Q: What does HSE06 hybrid DFT give for a substitutional copper impurity at the hafnium site in monoclinic hafnium dioxide (charge -1, spin 1, about C1 symmetry, nucleus: O with 3 Hf at 2.13 to 2.22 Å and 1 Cu at 2.15 Å, 2.15 Å from the atom with the most spin) (remark: the ground state is unsure)?
A: The ¹⁷O A-tensor eigenvalue of smallest magnitude is -8.25 MHz, the ¹⁷O HFC principal value Aii (second largest in magnitude) is -9.35 MHz, the largest-magnitude principal value of the ¹⁷O hyperfine tensor is -35.3 MHz and the core correction A1c to the ¹⁷O Fermi-contact hyperfine coupling is 7.34 MHz.

Q: What does HSE06 hybrid DFT give for Ge on Al's site in alpha-Al2O3 (R-3c) (charge 0, spin 1/2, about C3 symmetry, nucleus: O with 4 Al at 1.84 to 1.99 Å, 4.18 Å from the atom with the most spin, mean of 3 alike) (remark: this charge is never the stable one)?
A: The ¹⁷O A-tensor eigenvalue of smallest magnitude is -4.95 MHz, the ¹⁷O HFC principal value Aii (second largest in magnitude) is -5.01 MHz, the largest-magnitude principal value of the ¹⁷O hyperfine tensor is -7.46 MHz and the core correction A1c to the ¹⁷O Fermi-contact hyperfine coupling is 0.48 MHz.

Task: estimate the HSE06 hybrid DFT result for a substitutional carbon impurity at the oxygen site complexed with a substitutional tin impurity at the silicon site in α-quartz silicon dioxide (charge +1, spin 1/2, about C1 symmetry, nucleus: O with 1 C at 1.36 Å and 1 Si at 1.68 Å, 1.36 Å from the atom with the most spin) (remark: this charge is never the stable one).
Answer: ¹⁷O A-tensor eigenvalue of smallest magnitude 9.11 MHz, ¹⁷O HFC principal value Aii (second largest in magnitude) 11.0 MHz, largest-magnitude principal value of the ¹⁷O hyperfine tensor -46.4 MHz and core correction A1c to the ¹⁷O Fermi-contact hyperfine coupling 13.7 MHz